At the DD-PBE0 on HSE06 geometries level, Ir on Ga's site in beta-Ga2O3 (C2/m) (charge +1, spin 1/2, on the Ga site with 6 O at a mean 2.00 Å, about Cs symmetry, nucleus: Ga with 4 O at 1.82 to 1.88 Å, 3.37 Å from the atom with the most spin, mean of 2 alike) (remark: the sign means little, as η is near 1) shows a ⁶⁹Ga quadrupolar coupling constant C_Q of -21.5 MHz.

According to PBEsol on HSE06 geometries, Mn on Ga's site next to interstitial N in wurtzite GaN (P63mc) (charge 0, spin 5/2, about C1 symmetry, nucleus: Ga with 4 N at 1.91 to 1.96 Å, 3.38 Å from the atom with the most spin) (remark: a state with opposed spins is lower; not HSE06's ground state) has a ⁶⁹Ga quadrupolar coupling constant C_Q of 32.2 MHz and a spin density integrated over the atom's Voronoi cell of 0.042 electrons.